DFT results

When Mn3BeSe4 (P-43m) is calculated with PBEsol (remark: not the ground state; doubtful: the gap is so narrow that the bands may be crossed or inverted), the theoretical E_gap is 0.1 eV.
When ZrNb4Mn5(1 1 0) surface (P4/mmm) (film thickness 4.3 Å) is calculated with MACE-MPA-0 (machine-learned potential), the surface formation energy is 1.9 J m-2.
When scandium-site magnesium (Mg_Sc) in ScIn2N3 (P-3m1) (1 out of 4) is calculated with r2SCAN (remark: doubtful), the total spin magnetic moment of the cell is 0.249 μB and the highest spin moment of any atom is 0.042 μB.
When RuCo2AlC (P4/mmm) is calculated with PBEsol, the bulk modulus is 258 GPa.
We ran r2SCAN on niobium-site titanium (Ti_Nb) in KSrNb2O6F (Immm) (1 out of 8) and found that its length of lattice vector a is 3.846 Å, its unit cell dimension b is 7.655 Å, its lattice parameter c is 22.53 Å, its average distance from the dopant site to its 5 nearest neighbors is 1.931 Å and its volumetric strain based on volume per atom is -0.210 %.
When Fe4Ni5(1 0 0) surface (I4/mmm) (film thickness 11.3 Å) is calculated with MACE-MPA-0 (machine-learned potential), the surface formation energy is 2.7 J m-2.
We ran r2SCAN on Y4Ni2InSn4 (P-1) and found that its N(E) within ~0.4 eV of EF is 0.439 states/eV per atom.
We ran HSE06 on Ca5S4Se(0 1 0) surface (C2/m) (film thickness 6.0 Å) and found that its IP is 4.5 eV.